Simulation summary

| Compound | Symmetry | Theory | Remark | Enthalpy of formation [eV/atom] | experiment |
|---|---|---|---|---|---|
| ScBiO4 | Cmmm | DFT (PBEsol) | - | -2.05 | - |
| CdMn2TiO6 | R3 | DFT (PBEsol) | - | -1.97 | - |
| Pb6SeTe5 | C2/m | DFT (PBEsol) | - | -0.39 | - |
| HfMoTi2N4 | Pmmm | r2SCAN meta-GGA | - | -1.49 | - |
| Nb3VCN2 | Immm | HSE06 hybrid DFT | - | -0.92 | - |
| HfSiO4 | I41/amd | BEEF-vdW | - | -3.23 | formation enthalpy -2050.6 kJ/mol, or -3.5422 eV/atom (hafnon (zircon structure), 298 K, drop solution calorimetry) |
| PtSnS | Pca21 | r2SCAN meta-GGA | - | -0.68 | - |
| TiNbSiGe | Pmm2 | AM05 | doubtful | -0.46 | - |
| Hf4N4At3Br | Fmm2 | r2SCAN+SOC | doubtful: it includes the strain energy of another functional's geometry | -1.58 | - |
| Nb2MoCo | P4/mmm | r2SCAN meta-GGA | - | -0.11 | - |
| RuPb2 | I4/mcm | r2SCAN meta-GGA | - | 0.22 | - |
| Ru4Al3Ge | Im-3m | LAK | - | -0.66 | - |
| Al4NPSbAs | I-4 | r2SCAN meta-GGA | - | -0.64 | - |
| BeHg3TeS3 | R3m | DFT (PBEsol) | - | -0.31 | - |
| Zr2MoSi6 | C222 | vdW-DF2 | - | -0.11 | - |
| SrRuHgH6 | R3m | DFT (PBEsol) | - | -0.25 | - |
| Y2InSi | Amm2 | DFT-LDA | doubtful: it includes the strain energy of another functional's geometry | -0.69 | - |
| Ru6GeSi2 | P-6 | r2SCAN meta-GGA | - | -0.22 | - |
| V2Os | P-3m1 | SCAN | doubtful: it includes the strain energy of another functional's geometry | -0.53 | - |
| Al3GaSb3P | R3m | DFT (PBEsol) | - | -0.18 | - |
| CdSnS2 | P63mc | rVV10 | - | -0.57 | - |
| ZrWNb2N4 | P3m1 | OFR2 | - | -1.20 | - |
| Ca2Ti2SnSiO10 | C2 | DFT (PBEsol) | - | -2.81 | - |
| TaAlF6 | Fm-3m | WC | - | -2.73 | - |